The (001) face of rock-salt lead sulfide (11.8 Å film) was studied in HSE06, where its computed smallest direct gap equals 1.786 eV. Measurements on bulk PbS (rocksalt, Fm-3m) find a smallest direct gap of 0.41 eV (300 K, direct).